DFT results

Within rVV10, a 2D form of ordered Hf0.4Zr0.6Se2 (C2/m, No. 12) (1 ML) is found to have a formation energy per atom of -1.2 eV atom⁻¹.
Ga4Se3S2 (C2/m, No. 12) was studied in HSE06 (remark: doubtful: it includes the strain energy of another functional's geometry), where its formation energy per atom equals -0.5 eV atom⁻¹.
Ca5Sc3 (Cmmm, No. 65) was studied in r²SCAN-L (remark: doubtful: it includes the strain energy of another functional's geometry), where its formation energy per atom equals 0.3 eV atom⁻¹.
BaMgAg2V2O8 (P-3) was studied in r²SCAN+D3(BJ), where its formation energy per atom equals -2.4 eV atom⁻¹.
TiNiSi-type MnCoGe was studied in GAM (remark: doubtful: it includes the strain energy of another functional's geometry), where its formation energy per atom equals -0.2 eV atom⁻¹.
Within HSE06, W2MoGe2Si4 (I4mm, No. 107) (remark: doubtful: it includes the strain energy of another functional's geometry) is found to have a formation energy per atom of -0.3 eV atom⁻¹.
LaMoO4 (I4_1/amd, No. 141) was studied in PBEsol, where its formation energy per atom equals -2.6 eV atom⁻¹.
Ba4Sr4Ca5 (I4/m, No. 87) was studied in PET-OMat-S (machine-learned potential), where its formation energy per atom equals 0.0 eV atom⁻¹.
Nb6Mn7 (R-3m, No. 166) was studied in r2SCAN, where its formation energy per atom equals 0.1 eV atom⁻¹.
Within r²SCAN+D3(BJ), ordered In0.625Ga0.375S (Cm, No. 8) (remark: doubtful: it includes the strain energy of another functional's geometry) is found to have a formation energy per atom of -0.8 eV atom⁻¹.
Within r2SCAN, Th4PNAs2O2 (Pm) (remark: doubtful: this method may have relaxed the cell to another structure than the given one) is found to have a formation energy per atom of -2.3 eV atom⁻¹.
Within PET-OMAD-S (machine-learned potential), Sc4SbBi3 (P2/c, No. 13) is found to have a formation energy per atom of -0.8 eV atom⁻¹.
V3Mo2Ru (P4/mmm) was studied in MS0 (remark: doubtful: it includes the strain energy of another functional's geometry), where its formation energy per atom equals -0.3 eV atom⁻¹.
La5YIn6 (Immm) was studied in WC (remark: doubtful: it includes the strain energy of another functional's geometry), where its formation energy per atom equals -0.5 eV atom⁻¹.
Within r²SCAN+rVV10, RbMgCrBr6 (P312, No. 149) (remark: doubtful: it includes the strain energy of another functional's geometry) is found to have a formation energy per atom of -1.7 eV atom⁻¹.
Ta2SnSe4 (Imm2, No. 44) was studied in HSE06 (remark: doubtful: it includes the strain energy of another functional's geometry), where its formation energy per atom equals -0.8 eV atom⁻¹.